Simulation summary

W$_2$AlSi$_3$ (P4mm)
functional: r2SCAN
second-order elastic constant C$_{11}$: 323 GPa
second-order elastic constant C$_{12}$: 189 GPa
second-order elastic constant C$_{13}$: 116 GPa
second-order elastic constant C$_{33}$: 467 GPa
second-order elastic constant C$_{44}$: 214 GPa
second-order elastic constant C$_{66}$: 211 GPa

Te (R$\bar{3}$)
functional: r2SCAN+rVV10
second-order elastic constant C$_{11}$: 55.4 GPa
second-order elastic constant C$_{12}$: 9.5 GPa
second-order elastic constant C$_{13}$: 14.9 GPa
second-order elastic constant C$_{33}$: 20.1 GPa
second-order elastic constant C$_{44}$: 16.0 GPa
second-order elastic constant C$_{14}$: 2.7 GPa

C$_4$H$_{12}$N$_2$NiO$_6$S$_2$ (P2$_1$/c)
functional: r2SCAN+rVV10
second-order elastic constant C$_{46}$: 4.8 GPa

Sc$_2$MgIr$_2$ (Immm)
functional: r2SCAN
second-order elastic constant C$_{44}$: 27.4 GPa
second-order elastic constant C$_{55}$: 45.8 GPa
second-order elastic constant C$_{66}$: 4.3 GPa

Ga$_2$SnBi (P2$_1$/m)
functional: r2SCAN+rVV10
remark: elastically unstable
second-order elastic constant C$_{46}$: -1.9 GPa

ZrMn$_2$Ga$_4$ (I4/mmm)
functional: r2SCAN
second-order elastic constant C$_{11}$: 198 GPa
second-order elastic constant C$_{12}$: 89.5 GPa
second-order elastic constant C$_{13}$: 28.4 GPa
second-order elastic constant C$_{33}$: 196 GPa
second-order elastic constant C$_{44}$: 53.3 GPa
second-order elastic constant C$_{66}$: 89.7 GPa

Ba$_2$MgAl$_2$As$_4$ (C2/m)
functional: r2SCAN+rVV10
second-order elastic constant C$_{11}$: 72.4 GPa
second-order elastic constant C$_{12}$: 22.9 GPa
second-order elastic constant C$_{13}$: 31.5 GPa
second-order elastic constant C$_{22}$: 121 GPa
second-order elastic constant C$_{23}$: 29.6 GPa
second-order elastic constant C$_{33}$: 106 GPa

NiCu2Au2 (C2/m)
functional: r2SCAN
second-order elastic constant C$_{11}$: 212 GPa
second-order elastic constant C$_{12}$: 161 GPa
second-order elastic constant C$_{13}$: 130 GPa
second-order elastic constant C$_{22}$: 200 GPa
second-order elastic constant C$_{23}$: 152 GPa
second-order elastic constant C$_{33}$: 225 GPa

Zr$_3$Te$_4$S$_2$ (P3m1)
functional: r2SCAN+rVV10
second-order elastic constant C$_{11}$: 92.0 GPa
second-order elastic constant C$_{12}$: 20.2 GPa
second-order elastic constant C$_{13}$: 10.3 GPa
second-order elastic constant C$_{33}$: 36.2 GPa
second-order elastic constant C$_{44}$: 11.9 GPa
second-order elastic constant C$_{14}$: 3.8 GPa

ScSi2 (Cmcm)
functional: r2SCAN
second-order elastic constant C$_{44}$: 89.5 GPa
second-order elastic constant C$_{55}$: 110 GPa
second-order elastic constant C$_{66}$: 82.8 GPa

Li2Ta3N5 (C2/m)
functional: r2SCAN
second-order elastic constant C$_{11}$: 395 GPa
second-order elastic constant C$_{12}$: 128 GPa
second-order elastic constant C$_{13}$: 127 GPa
second-order elastic constant C$_{22}$: 630 GPa
second-order elastic constant C$_{23}$: 132 GPa
second-order elastic constant C$_{33}$: 498 GPa

LaMgIrO$_6$ (P312)
functional: r2SCAN
second-order elastic constant C$_{11}$: 193 GPa
second-order elastic constant C$_{12}$: 107 GPa
second-order elastic constant C$_{13}$: 91.2 GPa
second-order elastic constant C$_{33}$: 152 GPa
second-order elastic constant C$_{44}$: 51.3 GPa
second-order elastic constant C$_{15}$: -17.7 GPa

Zr$_3$NbO (Pm$\bar{3}$m)
functional: r2SCAN
second-order elastic constant C$_{11}$: 209 GPa
second-order elastic constant C$_{12}$: 120 GPa
second-order elastic constant C$_{44}$: 83.4 GPa

RbKSnSeS$_2$ (P$\bar{1}$)
functional: r2SCAN+rVV10
second-order elastic constant C$_{44}$: 12.9 GPa
second-order elastic constant C$_{55}$: 3.6 GPa
second-order elastic constant C$_{66}$: 5.2 GPa
second-order elastic constant C$_{14}$: 2.2 GPa
second-order elastic constant C$_{15}$: -2.1 GPa
second-order elastic constant C$_{16}$: -1.8 GPa

MgRh$_2$In$_2$ (Imma)
functional: r2SCAN
second-order elastic constant C$_{11}$: 197 GPa
second-order elastic constant C$_{12}$: 64.7 GPa
second-order elastic constant C$_{13}$: 49.6 GPa
second-order elastic constant C$_{22}$: 227 GPa
second-order elastic constant C$_{23}$: 52.5 GPa
second-order elastic constant C$_{33}$: 161 GPa

ZrMnRu$_2$ (P4/mmm)
functional: r2SCAN
second-order elastic constant C$_{11}$: 324 GPa
second-order elastic constant C$_{12}$: 109 GPa
second-order elastic constant C$_{13}$: 138 GPa
second-order elastic constant C$_{33}$: 303 GPa
second-order elastic constant C$_{44}$: 108 GPa
second-order elastic constant C$_{66}$: 89.7 GPa

double perovskite Sr$_2$CoNbO$_6$ (Fm$\bar{3}$m)
functional: r2SCAN+U
second-order elastic constant C$_{11}$: 357 GPa
second-order elastic constant C$_{12}$: 103 GPa
second-order elastic constant C$_{44}$: 110 GPa

VPO$_4$·2H$_2$O (P2$_1$/c)
functional: r2SCAN+U
second-order elastic constant C$_{46}$: 1.7 GPa

carrollite (CuCo$_2$S$_4$)
functional: r2SCAN
second-order elastic constant C$_{11}$: 195 GPa
second-order elastic constant C$_{12}$: 88.0 GPa
second-order elastic constant C$_{44}$: 43.3 GPa

Ga$_2$VO$_4$ (Imma)
functional: r2SCAN+U
second-order elastic constant C$_{11}$: 285 GPa
second-order elastic constant C$_{12}$: 112 GPa
second-order elastic constant C$_{13}$: 153 GPa
second-order elastic constant C$_{22}$: 351 GPa
second-order elastic constant C$_{23}$: 161 GPa
second-order elastic constant C$_{33}$: 322 GPa

PdGa$_2$I$_8$ (C2/m)
functional: r2SCAN+rVV10
second-order elastic constant C$_{46}$: 0.0 GPa

Mg4Pt7Ga6 (Im-3m)
functional: r2SCAN
second-order elastic constant C$_{11}$: 216 GPa
second-order elastic constant C$_{12}$: 106 GPa
second-order elastic constant C$_{44}$: 45.3 GPa

C12HNF10 (C2)
functional: r2SCAN+rVV10
second-order elastic constant C$_{44}$: 9.4 GPa
second-order elastic constant C$_{55}$: 7.5 GPa
second-order elastic constant C$_{66}$: 3.9 GPa
second-order elastic constant C$_{15}$: -9.6 GPa
second-order elastic constant C$_{25}$: 1.5 GPa
second-order elastic constant C$_{35}$: -0.2 GPa

Ba5PtAs2O (Cmc21)
functional: r2SCAN+rVV10
second-order elastic constant C$_{44}$: 10.7 GPa
second-order elastic constant C$_{55}$: 28.3 GPa
second-order elastic constant C$_{66}$: 22.2 GPa